Task: estimate the transition-state theory on ωB97M-V//r²SCAN+rVV10 result for MoO2Cl2 adsorbed on a full inhibitor layer of benzotriazole (bound by benzotriazole + OH* → C6H4N3* + H2O; 2.1 per nm²), less one molecule per cell, on amorphous SiO₂ surface bearing 4.1 OH groups per nm² (in-plane cell area 1.45 nm², pressure of the gas 10 Pa) (remark: not checked against measurements; a better pose may have been missed; one patch of a glass that a learned potential made; the reference layer relaxed to a lower form; the slab has a lower form; with estimated vibrations).
Answer: log10 of the equilibrium fractional coverage by the intact molecule, ignoring reactions (400 °C) -6.4